{"compound": "La4Sc", "space_group": "No. 166", "system": "pressurized to 2 GPa", "method": "BLYP", "average DOS within approximately ±0.2 eV of the Fermi level [states/eV per atom]": 1.715}